Computed values

formula	case	method	remark	result
bare InAs(110)	etch step *AsH2 + *AsH → *As + AsH3(g) (AsH3 forming from AsH2 and a neighbouring AsH; once the site has reacted with 3 HBr), 1.57 nm² cell	transition-state theory on rev-vdW-DF2//r2SCAN+rVV10	not checked against measurements; a higher saddle may lie on the way; the initial surface may have a lower form	log10 of the rate constant of crossing the barrier in s⁻¹ (25 °C) -5.2; log10 of the rate constant of crossing the barrier in s⁻¹ (250 °C) 2.9; log10 of the rate constant of crossing the barrier in s⁻¹ (600 °C) 7.2
β-Si3N4(0001) with 6.0 NH2 and 6.0 NH per nm²	etch step (*N)2(*NH)Si(OH) + H2O(g) + NH3(g) → (*N)(*NH)Si(OH)2 + *NH + NH3(g) (H2O breaking the Si-N back bond (to *N), with NH3 as the proton's relay), 1.50 nm² cell	transition-state theory on rev-vdW-DF2//r2SCAN+rVV10	r2SCAN+rVV10 missed its lab check on barriers	log10 of the rate constant of crossing the barrier in s⁻¹ (from the adsorbed state, 25 °C) -26.8; log10 of the rate constant of crossing the barrier in s⁻¹ (from the adsorbed state, 250 °C) -10.4; log10 of the rate constant of crossing the barrier in s⁻¹ (from the adsorbed state, 600 °C) -1.6